Computed values

At the SevenNet-0 (machine-learned potential) level, neutral antisite Rh on the P sublattice (RhP) in lanthanum rhodium phosphide LaRh2P2 in #154 (pure-element reservoirs, 30-atom supercell) shows an E_f of 2.33 eV.
According to DFT (LDA), a neutral Ba monovacancy (VBa) (site 1 of 2) in barium tungsten nitride BaWN3 in #1 (pure-element reservoirs, 30-atom supercell) (remark: doubtful: it includes the strain energy of another functional's geometry) has an E_f of 6.34 eV.
At the DFT (r2SCAN) level, neutral antisite Al on the As sublattice (AlAs) (site 5 of 5) in GaAl5PAs5 in #25 (pure-element reservoirs, 24-atom supercell) shows an E_f of 4.04 eV.
According to r²SCAN+rVV10, neutral H at an interstitial site (H_i) in titanium tin selenide TiSn4Se10 in #164 (pure-element reservoirs, 45-atom supercell) has an E_f of 0.83 eV.
According to hybrid DFT (HSE06), a neutral C monovacancy (VC) in titanium gallium carbide Ti3GaC in #221 (pure-element reservoirs, 40-atom supercell) (remark: doubtful: it includes the strain energy of another functional's geometry) has an E_f of 2.44 eV.
According to SevenNet-0 (machine-learned potential), neutral antisite Cr on the Fe sublattice (CrFe) in chromium iron gallium nitride Cr2FeGaN in #123 (pure-element reservoirs, 30-atom supercell) has an E_f of -0.46 eV.
At the DFT-PBEsol level, a neutral Ge monovacancy (VGe) (site 6 of 6) in SnGe6STe6 in #8 (pure-element reservoirs, 42-atom supercell) shows an E_f of 0.49 eV.
According to DFT (LDA), a neutral Zn monovacancy (VZn) (site 4 of 6) in ordered ZnS0.125Se0.875 in #1 (pure-element reservoirs, 32-atom supercell) (remark: doubtful: it includes the strain energy of another functional's geometry) has an E_f of 3.44 eV.